Q: What does RPBE on r²SCAN+rVV10 geometries give for a short-circuited stack of SrO-terminated SrRuO3(001) bottom electrode, tetragonal P4mm BaTiO3 (001) film and Ir(001) top electrode (film 17 cation planes thick, TiO2-terminated, cubic perovskite SrRuO3 and fcc Ir both strained to fit the film, abrupt interfaces and a single domain, polarized downward, reached by spontaneous polarization reversal from up) (remark: not checked against measurements; sensitive to spin; a band edge is near the Fermi level in r2SCAN+rVV10, so carriers may spill into the film)?
A: The internal electric field along the film normal (positive along the polarization) is -0.9 MV/cm.

Task: estimate the r²SCAN+rVV10 result for a short-circuited TaN(111)/Hf0.5Zr0.5O2(001)/TaN(111) capacitor with a polar Pca2_1 film and Ta-terminated electrodes (film 8 cation planes thick, ordered alloy, rock-salt TaN strained in-plane to the film, abrupt one-domain model, polarization measured against cubic fluorite, O depleted by 1/2 per outermost cation at the top interface, polarization toward the top interface) (remark: not checked against measurements; an electrode reconstructed).
Answer: internal electric field along the film normal (positive along the polarization) -2.3 MV/cm

Task: estimate the PBEsol on r²SCAN+rVV10 geometries result for a shorted MIM structure with TiC(001) plates and a (001)-oriented P4mm PbZr0.5Ti0.5O3 insulator (16 cation planes thick, ending in (Zr,Ti)O2 below and PbO above, ordered alloy, rock-salt TiC strained to fit the film, abrupt single-domain model, polarized away from the top interface) (remark: not checked against measurements; the electrode is strained by up to 7.7%; carriers spilled into the film in r2SCAN+rVV10, so barriers and fields reflect a pinned band edge, not the interface).
Answer: internal electric field along the film normal (positive along the polarization) -4.6 MV/cm

Task: estimate the TASK on r²SCAN+rVV10 geometries result for an orthorhombic (Pca2_1) Hf0.5Zr0.5O2(001) ferroelectric capacitor with W(110) electrodes at zero bias (film thickness 8 cation layers, ordered cations, bcc W constrained to the film's in-plane lattice, abrupt junctions, one domain, P vs. cubic fluorite, top interface fully Y-substituted in its last cation plane and deficient by 1/2 O per cation of that plane, P towards the substituted interface) (remark: not checked against measurements).
Answer: internal electric field along the film normal (positive along the polarization) -2.5 MV/cm

Q: What does TASK on r²SCAN+rVV10 geometries give for a metal-ferroelectric-metal stack of (111)-oriented Pca2_1 Hf0.5Zr0.5O2 and Rh(111) electrodes at zero bias (6 cation planes thick, ordered alloy, fcc Rh strained to fit the film, abrupt single-domain model, polarization counted from cubic fluorite, with 1/2 N added for each outermost cation at its top interface, polarized toward the top interface) (remark: not checked against measurements)?
A: The internal electric field along the film normal (positive along the polarization) is 1.7 MV/cm.

Q: What does RPBE on r²SCAN+rVV10 geometries give for an orthorhombic (Pca2_1) ZrO2(001) ferroelectric capacitor with W(110) electrodes at zero bias (8 cation planes thick, bcc W strained to fit the film, abrupt single-domain model, polarization counted from cubic fluorite, with 1 O added for each outermost cation at its top interface, polarized toward the top interface) (remark: not checked against measurements)?
A: The internal electric field along the film normal (positive along the polarization) is -1.1 MV/cm.

Task: estimate the RPBE on r²SCAN+rVV10 geometries result for a shorted capacitor of wurtzite Al0.67Sc0.33N (0001) between Ti-ended TiN(111) electrodes (8 cation planes thick, ordered alloy with zigzag chains of the rarer cation, rock-salt TiN strained to fit the film, abrupt single-domain model, with W in place of the metal of the electrode's first plane at its top interface, polarized toward the top interface) (remark: not checked against measurements; the electrode is strained by up to 5.6%; an electrode reconstructed).
Answer: internal electric field along the film normal (positive along the polarization) 4.0 MV/cm

Task: estimate the RPBE on r²SCAN+rVV10 geometries result for tetragonal (P4mm) BaTiO3(001) sandwiched between short-circuited Pt(001) electrodes (N = 17 cation planes, TiO2-terminated, fcc Pt with the film's in-plane lattice constant, sharp-interface single-domain model, Al on all terminal cation sites of the top interface, P oriented from the bottom interface toward the top) (remark: not checked against measurements; carriers spilled into the film in r2SCAN+rVV10, so barriers and fields reflect a pinned band edge, not the interface).
Answer: internal electric field along the film normal (positive along the polarization) -1.6 MV/cm

Q: What does PBEsol on r²SCAN+rVV10 geometries give for a shorted MIM capacitor with a wurtzite GaN(0001) layer and SrNbO3(001) electrodes (NbO2 termination) (8-cation-layer film, cubic perovskite SrNbO3 coherently strained to the film, monodomain) (remark: not checked against measurements; an interface reacted; sensitive to the k-mesh)?
A: The internal electric field along the film normal (positive along the polarization) is 1.1 MV/cm.

Task: estimate the PBEsol on r²SCAN+rVV10 geometries result for a shorted capacitor of wurtzite Al0.75Y0.25N (0001) between Ni(111) electrodes (8 cation planes thick, ordered alloy with zigzag chains of the rarer cation, fcc Ni strained to fit the film, abrupt single-domain model) (remark: not checked against measurements).
Answer: internal electric field along the film normal (positive along the polarization) 2.1 MV/cm

Q: What does PBEsol on r²SCAN+rVV10 geometries give for a shorted capacitor of wurtzite Al0.67Sc0.33N (0001) on Pt(111) and under Au(111) (8 cation planes thick, ordered alloy with zigzag chains of the rarer cation, fcc Pt and fcc Au strained to fit the film, abrupt single-domain model, polarized away from the top interface) (remark: not checked against measurements)?
A: The internal electric field along the film normal (positive along the polarization) is -0.9 MV/cm.

Q: What does r²SCAN+rVV10 give for a shorted capacitor with a tetragonal BaTiO3 (001) ferroelectric layer (P4mm) on SrRuO3(001) and under SrMoO3(001), each electrode SrO-terminated at the film (17 cation planes thick, ending in TiO2, cubic perovskite SrRuO3 and cubic perovskite SrMoO3 strained to fit the film, abrupt single-domain model, polarized away from the top interface, reached by spontaneous reversal from the opposite polarity) (remark: not checked against measurements; sensitive to the k-mesh; sensitive to spin; a band edge is near the Fermi level in r2SCAN+rVV10, so carriers may spill into the film)?
A: The internal electric field along the film normal (positive along the polarization) is -0.6 MV/cm.

Task: estimate the LDA on r²SCAN+rVV10 geometries result for a wurtzite-type Ga0.67Sc0.33N(0001) capacitor with V-terminated VN(111) electrodes at zero bias (film thickness 8 cation layers, ordered zigzag chains of the minor cation, B1-VN constrained to the film's in-plane lattice, one domain) (remark: not checked against measurements; an interface reacted; rough, as the potential in the film isn't linear).
Answer: internal electric field along the film normal (positive along the polarization) 0.1 MV/cm

Q: What does PBEsol on r²SCAN+rVV10 geometries give for tetragonal (P4mm) PbZr0.5Ti0.5O3(001) sandwiched between short-circuited Ni(001) electrodes (16 cation planes thick, ending in (Zr,Ti)O2 below and PbO above, ordered alloy, fcc Ni strained to fit the film, single domain, polarized toward the top interface) (remark: not checked against measurements)?
A: The internal electric field along the film normal (positive along the polarization) is -1.3 MV/cm.

Task: estimate the r²SCAN+rVV10 result for tetragonal (P4mm) KNbO3(001) sandwiched between short-circuited V(001) electrodes (16 cation planes thick, ending in NbO2 below and KO above, bcc V strained to fit the film, abrupt single-domain model, polarized away from the top interface, reached by spontaneous reversal from the opposite polarity) (remark: not checked against measurements; the electrode is strained by up to 5.8%; sensitive to the k-mesh; carriers spilled into the film in r2SCAN+rVV10, so barriers and fields reflect a pinned band edge, not the interface).
Answer: internal electric field along the film normal (positive along the polarization) 0.5 MV/cm

Q: What does self-consistent HSE06 on r²SCAN+rVV10 geometries give for a wurtzite GaN(0001) thin-film capacitor with its top and bottom Ir(111) electrodes shorted together (monodomain ferroelectric 8 cation layers thick, fcc Ir constrained to its in-plane lattice, abrupt interfaces) (remark: not checked against measurements; a hybrid is unreliable in the metal)?
A: The internal electric field along the film normal (positive along the polarization) is 2.8 MV/cm.

Q: What does RPBE on r²SCAN+rVV10 geometries give for a shorted capacitor of wurtzite Zn0.67Mg0.33O (0001) between Ni-ended NiAl(001) electrodes (8 cation planes thick, ordered alloy with zigzag chains of the rarer cation, CsCl-type NiAl strained to fit the film, abrupt single-domain model) (remark: not checked against measurements; a band edge is near the Fermi level in r2SCAN+rVV10, so carriers may spill into the film)?
A: The internal electric field along the film normal (positive along the polarization) is 2.3 MV/cm.

Q: What does PBEsol on r²SCAN+rVV10 geometries give for a short-circuited TiN(111)/Hf0.5Zr0.5O2(001)/TiN(111) capacitor with a polar Pca2_1 film and Ti-terminated electrodes (8 cation planes thick, ordered alloy, rock-salt TiN strained to fit the film, single domain, polarization counted from cubic fluorite, with Ge in place of all the outermost cations at its top interface, polarized toward the top interface) (remark: not checked against measurements; an interface reacted)?
A: The internal electric field along the film normal (positive along the polarization) is 3.9 MV/cm.

Task: estimate the LDA on r²SCAN+rVV10 geometries result for a wurtzite Al0.67Sc0.33N(0001) thin-film capacitor with its top and bottom Mo(110) electrodes shorted together (8 cation planes thick, ordered alloy with zigzag chains of the rarer cation, bcc Mo strained to fit the film, abrupt single-domain model, with 1/3 H added for each outermost cation at its top interface, polarized toward the top interface) (remark: not checked against measurements).
Answer: internal electric field along the film normal (positive along the polarization) 1.6 MV/cm

Task: estimate the PBEsol on r²SCAN+rVV10 geometries result for an orthorhombic (Pca2_1) ZrO2(001) ferroelectric capacitor with Mo(110) electrodes at zero bias (8 cation planes thick, bcc Mo strained to fit the film, abrupt single-domain model, polarization counted from cubic fluorite, with 1/2 O removed for each outermost cation at its top interface, polarized toward the top interface) (remark: not checked against measurements).
Answer: internal electric field along the film normal (positive along the polarization) -1.7 MV/cm